ωB97X-D3(BJ) predicts that the product complex for the gas-phase ligand-exchange reaction SiHCl2CH2CH3 + Zn(C2H5)2 → SiHCl(CH2CH3)2 + Zn(C2H5)Cl (spin-zero state) has a Si-Cl distance (bond that the reaction breaks) of 3.86 Å, a Si-Cl Mayer bond order (bond that the reaction breaks) of 0.00, a Zn-C distance (bond that the reaction breaks) of 3.82 Å, a Zn-C Mayer bond order (bond that the reaction breaks) of 0.00, a Si-C distance (bond that the reaction forms) of 1.86 Å and a Si-C Mayer bond order (bond that the reaction forms) of 1.11. ωB97X-D3(BJ) predicts that the gas-phase adduct of VCl4 with SiH3N(CH3)2 preceding ligand exchange to V(N(CH3)2)Cl3 and SiH3Cl (spin doublet) has a Si-Cl distance (bond that the reaction forms) of 3.12 Å and a Si-Cl Mayer bond order (bond that the reaction forms) of 0.07. ωB97X-D3(BJ) gives the transition state for gas-phase ligand exchange between MoHCl3 and SiH4 to give MoH2Cl2 and SiH3Cl (via the spin-triplet route) a Si-Cl distance (forming bond) of 2.33 Å and a Si-Cl Mayer bond order (forming bond) of 0.62. ωB97X-D3(BJ) predicts that the transition state for gas-phase ligand exchange between SnHCl and SiH4 to give SnH2 and SiH3Cl (singlet PES) has a Si-Cl distance (forming bond) of 2.34 Å and a Si-Cl Mayer bond order (forming bond) of 0.64. ωB97X-D3(BJ) gives SiH2Cl2 + SiHCl → SiH2ClSiHCl2 (insertion, gas phase) a Si-Cl distance (reacting bond in the first reactant) of 2.04 Å, a Si-Cl Mayer bond order (reacting bond in the first reactant) of 1.18 and a Hirshfeld charge on the Si in the first reactant of 0.35 e.